Computed values

Q: What does revPBE give for HfTaO4 (P-4m2)?
A: The cell volume per atom is 11.2 Å³/atom.

Task: estimate the r2SCAN meta-GGA result for NbZrPbSrO6 (P4mm) (under 5 GPa pressure).
Answer: cell volume per atom 13.5 Å³/atom

Q: What does DFT (PBE) give for ScYSi2O7 (C2) (-0.5% (001) biaxial strain)?
A: The cell volume per atom is 12.4 Å³/atom.

Task: estimate the DFT (PBEsol) result for CdZnNb2O7 (C2).
Answer: cell volume per atom 14.3 Å³/atom